Calculated properties

When hole-type charge carriers in BaCaTa2O7 in No. 71 is calculated with HSE06+SOC, the absolute Seebeck coefficient S(T = 300 K) at doping level N = 1e+18 cm⁻³ is 654 uV/K, the absolute Seebeck coefficient S(T = 300 K) at doping level N = 1e+19 cm⁻³ is 456 uV/K, the absolute Seebeck coefficient S(T = 300 K) at doping level N = 1e+20 cm⁻³ is 256 uV/K and the absolute Seebeck coefficient S(T = 300 K) at doping level N = 1e+21 cm⁻³ is 47 uV/K.

We ran r2SCAN+SOC on electrons in RhP3 in Im-3 (remark: The undoped crystal's own electrons and holes change the coefficient by 10 μV/K or more up to 10²¹ per cm³ at 300 K, up to 10²¹ at 600 K and up to 10²¹ at 900 K, and the second set's often at heavier doping and lower temperature too. Those values hang on the overlap, and on giving electrons and holes the same relaxation time. r2SCAN can close a real gap. HSE06 gives these bands no gap) and found that its absolute Seebeck coefficient S(T = 300 K) at doping level N = 1e+18 cm⁻³ is -25 uV/K, its absolute Seebeck coefficient S(T = 300 K) at doping level N = 1e+19 cm⁻³ is -27 uV/K, its absolute Seebeck coefficient S(T = 300 K) at doping level N = 1e+20 cm⁻³ is -40 uV/K and its absolute Seebeck coefficient S(T = 300 K) at doping level N = 1e+21 cm⁻³ is -45 uV/K.

When electrons in Ca2BiGaO6 in P21/c is calculated with HSE06+SOC, the absolute Seebeck coefficient S(T = 300 K) at doping level N = 1e+18 cm⁻³ is -409 uV/K, the absolute Seebeck coefficient S(T = 300 K) at doping level N = 1e+19 cm⁻³ is -218 uV/K and the absolute Seebeck coefficient S(T = 300 K) at doping level N = 1e+20 cm⁻³ is -73 uV/K.

We ran HSE06+SOC on electrons in the conduction band of rock-salt CsF and found that its absolute Seebeck coefficient S(T = 300 K) at doping level N = 1e+18 cm⁻³ is -382 uV/K, its absolute Seebeck coefficient S(T = 300 K) at doping level N = 1e+19 cm⁻³ is -193 uV/K, its absolute Seebeck coefficient S(T = 300 K) at doping level N = 1e+20 cm⁻³ is -62 uV/K and its absolute Seebeck coefficient S(T = 300 K) at doping level N = 1e+21 cm⁻³ is -41 uV/K.

When hole-type charge carriers in BaVO2(AsO4) in No. 14 is calculated with r2SCAN+SOC, the absolute Seebeck coefficient S(T = 300 K) at doping level N = 1e+18 cm⁻³ is 707 uV/K, the absolute Seebeck coefficient S(T = 300 K) at doping level N = 1e+19 cm⁻³ is 509 uV/K, the absolute Seebeck coefficient S(T = 300 K) at doping level N = 1e+20 cm⁻³ is 311 uV/K and the absolute Seebeck coefficient S(T = 300 K) at doping level N = 1e+21 cm⁻³ is 115 uV/K.

We ran r2SCAN+SOC on electrons in the conduction band of GaAl2P3 in No. 9 and found that its absolute Seebeck coefficient S(T = 300 K) at doping level N = 1e+18 cm⁻³ is -476 uV/K, its absolute Seebeck coefficient S(T = 300 K) at doping level N = 1e+19 cm⁻³ is -282 uV/K, its absolute Seebeck coefficient S(T = 300 K) at doping level N = 1e+20 cm⁻³ is -113 uV/K and its absolute Seebeck coefficient S(T = 300 K) at doping level N = 1e+21 cm⁻³ is -33 uV/K.

We ran r2SCAN+SOC on hole-type charge carriers in HfPtGe in No. 62 (remark: The undoped crystal's own electrons and holes change the coefficient by 10 μV/K or more up to 10²⁰ per cm³ at 300 K, up to 10²¹ at 600 K and up to 10²¹ at 900 K, and the second set's often at heavier doping and lower temperature too. Those values, of which some even have their sign reversed, hang on the overlap, and on giving electrons and holes the same relaxation time. HSE06 gives these bands no gap) and found that its absolute Seebeck coefficient S(T = 300 K) at doping level N = 1e+18 cm⁻³ is -17 uV/K, its absolute Seebeck coefficient S(T = 300 K) at doping level N = 1e+19 cm⁻³ is -14 uV/K, its absolute Seebeck coefficient S(T = 300 K) at doping level N = 1e+20 cm⁻³ is 21 uV/K and its absolute Seebeck coefficient S(T = 300 K) at doping level N = 1e+21 cm⁻³ is 54 uV/K.

When hole-type charge carriers in Ca6SnO8 in No. 225 is calculated with r2SCAN+SOC, the absolute Seebeck coefficient S(T = 300 K) at doping level N = 1e+18 cm⁻³ is 745 uV/K, the absolute Seebeck coefficient S(T = 300 K) at doping level N = 1e+19 cm⁻³ is 547 uV/K, the absolute Seebeck coefficient S(T = 300 K) at doping level N = 1e+20 cm⁻³ is 356 uV/K and the absolute Seebeck coefficient S(T = 300 K) at doping level N = 1e+21 cm⁻³ is 196 uV/K.

We ran HSE06+SOC on electrons in the conduction band of FeOCl-type TiNBr and found that its absolute Seebeck coefficient S(T = 300 K) at doping level N = 1e+18 cm⁻³ is -486 uV/K, its absolute Seebeck coefficient S(T = 300 K) at doping level N = 1e+19 cm⁻³ is -288 uV/K, its absolute Seebeck coefficient S(T = 300 K) at doping level N = 1e+20 cm⁻³ is -97 uV/K and its absolute Seebeck coefficient S(T = 300 K) at doping level N = 1e+21 cm⁻³ is -10 uV/K.

When holes in Ag2PbO2 in C2/c is calculated with r2SCAN+SOC, the absolute Seebeck coefficient S(T = 300 K) at doping level N = 1e+18 cm⁻³ is 632 uV/K, the absolute Seebeck coefficient S(T = 300 K) at doping level N = 1e+19 cm⁻³ is 434 uV/K, the absolute Seebeck coefficient S(T = 300 K) at doping level N = 1e+20 cm⁻³ is 240 uV/K and the absolute Seebeck coefficient S(T = 300 K) at doping level N = 1e+21 cm⁻³ is 68 uV/K.

We ran r2SCAN+SOC on hole-type charge carriers in Sr2P2Se6 in No. 14 and found that its absolute Seebeck coefficient S(T = 300 K) at doping level N = 1e+18 cm⁻³ is 610 uV/K, its absolute Seebeck coefficient S(T = 300 K) at doping level N = 1e+19 cm⁻³ is 414 uV/K, its absolute Seebeck coefficient S(T = 300 K) at doping level N = 1e+20 cm⁻³ is 234 uV/K and its absolute Seebeck coefficient S(T = 300 K) at doping level N = 1e+21 cm⁻³ is 88 uV/K.

When electrons in the conduction band of FeSi-type OsSi in No. 198 is calculated with r2SCAN+SOC (remark: The undoped crystal's own electrons and holes change the coefficient by 10 μV/K or more up to 10¹⁸ per cm³ at 300 K, up to 10²⁰ at 600 K and up to 10²¹ at 900 K, and the second set's often at heavier doping and lower temperature too. Those values, of which some even have their sign reversed, hang on the gap, and on giving electrons and holes the same relaxation time. HSE06 gives these bands a gap of 0.77 eV), the absolute Seebeck coefficient S(T = 300 K) at doping level N = 1e+18 cm⁻³ is -423 uV/K, the absolute Seebeck coefficient S(T = 300 K) at doping level N = 1e+19 cm⁻³ is -475 uV/K, the absolute Seebeck coefficient S(T = 300 K) at doping level N = 1e+20 cm⁻³ is -286 uV/K and the absolute Seebeck coefficient S(T = 300 K) at doping level N = 1e+21 cm⁻³ is -121 uV/K.

We ran r2SCAN+SOC on electrons in the conduction band of SrYCuSe2S in No. 63 and found that its absolute Seebeck coefficient S(T = 300 K) at doping level N = 1e+18 cm⁻³ is -431 uV/K, its absolute Seebeck coefficient S(T = 300 K) at doping level N = 1e+19 cm⁻³ is -238 uV/K and its absolute Seebeck coefficient S(T = 300 K) at doping level N = 1e+20 cm⁻³ is -83 uV/K.

We ran HSE06+SOC on electrons in Cu3GaAl2Se6 in C2 and found that its absolute Seebeck coefficient S(T = 300 K) at doping level N = 1e+18 cm⁻³ is -258 uV/K, its absolute Seebeck coefficient S(T = 300 K) at doping level N = 1e+19 cm⁻³ is -97 uV/K and its absolute Seebeck coefficient S(T = 300 K) at doping level N = 1e+20 cm⁻³ is -24 uV/K.

We ran r2SCAN+SOC on electrons in the conduction band of TeO2 in No. 2 and found that its absolute Seebeck coefficient S(T = 300 K) at doping level N = 1e+18 cm⁻³ is -613 uV/K, its absolute Seebeck coefficient S(T = 300 K) at doping level N = 1e+19 cm⁻³ is -416 uV/K, its absolute Seebeck coefficient S(T = 300 K) at doping level N = 1e+20 cm⁻³ is -234 uV/K and its absolute Seebeck coefficient S(T = 300 K) at doping level N = 1e+21 cm⁻³ is -87 uV/K.

We ran r2SCAN+SOC on electrons in the conduction band of orthorhombic perovskite LaGaO3 and found that its absolute Seebeck coefficient S(T = 300 K) at doping level N = 1e+18 cm⁻³ is -398 uV/K, its absolute Seebeck coefficient S(T = 300 K) at doping level N = 1e+19 cm⁻³ is -208 uV/K and its absolute Seebeck coefficient S(T = 300 K) at doping level N = 1e+20 cm⁻³ is -66 uV/K.

When hole-type charge carriers in SrGaSbO in No. 186 is calculated with r2SCAN+SOC, the absolute Seebeck coefficient S(T = 300 K) at doping level N = 1e+18 cm⁻³ is 370 uV/K, the absolute Seebeck coefficient S(T = 300 K) at doping level N = 1e+19 cm⁻³ is 187 uV/K and the absolute Seebeck coefficient S(T = 300 K) at doping level N = 1e+20 cm⁻³ is 61 uV/K.

When electrons in the conduction band of SrGa2Se2S2 in No. 66 is calculated with r2SCAN+SOC, the absolute Seebeck coefficient S(T = 300 K) at doping level N = 1e+18 cm⁻³ is -389 uV/K, the absolute Seebeck coefficient S(T = 300 K) at doping level N = 1e+19 cm⁻³ is -200 uV/K, the absolute Seebeck coefficient S(T = 300 K) at doping level N = 1e+20 cm⁻³ is -70 uV/K and the absolute Seebeck coefficient S(T = 300 K) at doping level N = 1e+21 cm⁻³ is -34 uV/K.

We ran r2SCAN+SOC on electrons in In3AlSb4 in I-42m (remark: The undoped crystal's own electrons and holes change the coefficient by 10 μV/K or more up to 10¹⁸ per cm³ at 900 K, and the second set's often at heavier doping and lower temperature too. Those values hang on the gap, and on giving electrons and holes the same relaxation time. r2SCAN usually makes a gap too narrow. HSE06 gives these bands a gap of 0.64 eV) and found that its absolute Seebeck coefficient S(T = 300 K) at doping level N = 1e+18 cm⁻³ is -107 uV/K, its absolute Seebeck coefficient S(T = 300 K) at doping level N = 1e+19 cm⁻³ is -56 uV/K and its absolute Seebeck coefficient S(T = 300 K) at doping level N = 1e+20 cm⁻³ is -68 uV/K.

We ran r2SCAN+SOC on hole-type charge carriers in In2Se3 in No. 9 (remark: The undoped crystal's own electrons and holes change the coefficient by 10 μV/K or more up to 10¹⁸ per cm³ at 900 K, and the second set's often at heavier doping and lower temperature too. Those values hang on the gap, and on giving electrons and holes the same relaxation time. r2SCAN usually makes a gap too narrow. HSE06 gives these bands a gap of 1.43 eV) and found that its absolute Seebeck coefficient S(T = 300 K) at doping level N = 1e+18 cm⁻³ is 496 uV/K, its absolute Seebeck coefficient S(T = 300 K) at doping level N = 1e+19 cm⁻³ is 304 uV/K, its absolute Seebeck coefficient S(T = 300 K) at doping level N = 1e+20 cm⁻³ is 144 uV/K and its absolute Seebeck coefficient S(T = 300 K) at doping level N = 1e+21 cm⁻³ is 52 uV/K.

We ran r2SCAN+SOC on electrons in the conduction band of BaAgNbS4 in No. 11 and found that its absolute Seebeck coefficient S(T = 300 K) at doping level N = 1e+18 cm⁻³ is -694 uV/K, its absolute Seebeck coefficient S(T = 300 K) at doping level N = 1e+19 cm⁻³ is -496 uV/K, its absolute Seebeck coefficient S(T = 300 K) at doping level N = 1e+20 cm⁻³ is -303 uV/K and its absolute Seebeck coefficient S(T = 300 K) at doping level N = 1e+21 cm⁻³ is -138 uV/K.

When electrons in La3Ga5SnO14 in P321 is calculated with r2SCAN+SOC, the absolute Seebeck coefficient S(T = 300 K) at doping level N = 1e+18 cm⁻³ is -382 uV/K, the absolute Seebeck coefficient S(T = 300 K) at doping level N = 1e+19 cm⁻³ is -194 uV/K and the absolute Seebeck coefficient S(T = 300 K) at doping level N = 1e+20 cm⁻³ is -59 uV/K.

When electrons in GeOSe in P21/c is calculated with r2SCAN+SOC, the absolute Seebeck coefficient S(T = 300 K) at doping level N = 1e+18 cm⁻³ is -409 uV/K, the absolute Seebeck coefficient S(T = 300 K) at doping level N = 1e+19 cm⁻³ is -223 uV/K, the absolute Seebeck coefficient S(T = 300 K) at doping level N = 1e+20 cm⁻³ is -89 uV/K and the absolute Seebeck coefficient S(T = 300 K) at doping level N = 1e+21 cm⁻³ is -22 uV/K.

When electrons in the conduction band of β-V2O5 is calculated with HSE06+SOC, the absolute Seebeck coefficient S(T = 300 K) at doping level N = 1e+18 cm⁻³ is -589 uV/K, the absolute Seebeck coefficient S(T = 300 K) at doping level N = 1e+19 cm⁻³ is -391 uV/K, the absolute Seebeck coefficient S(T = 300 K) at doping level N = 1e+20 cm⁻³ is -195 uV/K and the absolute Seebeck coefficient S(T = 300 K) at doping level N = 1e+21 cm⁻³ is -62 uV/K.